{"formula": "C10H8Cl2Cu2N2", "sg": "P21/c", "xc": "r²SCAN+rVV10", "electron mass (at 23° from [10−1]) [m_e]": 4.6, "electron mass (along b) [m_e]": 5.4, "electron mass (at 31° from [101]) [m_e]": 7.0}
{"formula": "BiSe2", "sg": "C2/m", "xc": "r²SCAN+rVV10", "hole density of states mass [m_e]": 1.3, "effective density of valence states at 300 K [per cm³]": 3.8e+19, "distance to the next valence band [eV]": 0.14}
{"formula": "Ca3CuIn3Si2", "sg": "P-62m", "xc": "r²SCAN", "elastic constant (C11) [GPa]": 110, "elastic constant (C12) [GPa]": 35.1, "elastic constant (C13) [GPa]": 31.3, "elastic constant (C33) [GPa]": 113, "elastic constant (C44) [GPa]": 49.6}
{"formula": "La4Mg3Zn", "sg": "P4/mmm", "xc": "r²SCAN", "unscreened plasma energy of free electrons [eV]": 2.82, "least unscreened plasma energy over polarisations [eV]": 2.46, "lowest plasmon [eV]": 4.85, "width of clear window above plasmon [eV]": 0.00, "plasmonic quality −ε1/ε2 at 633 nm": 0.35, "sunlight absorbed by an opaque piece [%]": 39}
{"formula": "InBi2Rb3S6", "sg": "#12", "xc": "HSE06", "theoretical least direct gap [eV]": 2.43, "theoretical band gap with spin-orbit coupling [eV]": 1.89, "theoretical least direct gap with spin-orbit coupling [eV]": 1.91}
{"formula": "UDySe4", "sg": "#12", "xc": "HSE06", "remark": "4f levels left out", "theoretical least direct gap [eV]": 1.74}
{"formula": "Zr6CoPt2", "sg": "Amm2", "xc": "r²SCAN", "field gradient Vzz (Co) [×10²¹ V/m²]": 5.60, "field gradient's asymmetry (Co)": 0.86, "quadrupole coupling size (Co) [MHz]": 56.9, "highest NQR line (Co) [MHz]": 11.2}
{"formula": "Au5Ag2Pd4", "sg": "#2", "xc": "r²SCAN", "states at the Fermi level per eV per atom of its element (Pd 4d)": 0.32, "states at the Fermi level per eV per atom of its element (Ag 4d)": 0.044, "states at the Fermi level per eV per atom of its element (Au 5d)": 0.079}